{"formula": "Cu", "sg": "#225", "case": "pair of substitutional silicon (replacing copper) and interstitial nitrogen atoms, 108-site supercell, 4.04 Å apart, sharing 1 host neighbour, N beside 6 Cu", "xc": "r²SCAN", "change in relaxation volume upon pair formation [Å^3]": -0.3, "largest shift in position of any host atom [Å]": 0.14, "net Bader charge of silicon [e]": 0.12, "minimum Si-Cu distance [Å]": 2.44, "offset Δr(Si) from the lattice site [Å]": 0.04, "net Bader charge of nitrogen [e]": -1.21}